Calculated properties

Formula; Symmetry; System; Functional; Remark; Surface energy γ [J/m2]
hexagonal Laves phase Mn₂Co₃Ge; -; (101̄1) surface plane; r²SCAN; -; 1.94
ZnSc₄Hf(AsO₄)₆; Cm, No. 8; (116) surface plane; r²SCAN; may be polar; 0.92
Sb₂SeS₂; C2/m, No. 12; (101) surface plane; r2SCAN+rVV10; -; 0.24
CsY₂ThAs₂Te₂; R3̄m, No. 166; (0001) surface plane; r²SCAN; -; 0.37